{"compound": "C11H6O3", "space_group": "C2/c", "method": "r2SCAN+rVV10", "volume [A^3/atom]": 9.9}
{"compound": "ZnFrBr3", "space_group": "C2/m", "method": "r2SCAN+rVV10", "average Bader volume per Fr atom [Å3]": 43.1, "average Bader volume per Zn atom [Å3]": 13.7, "average Bader volume per Br atom [Å3]": 40.0}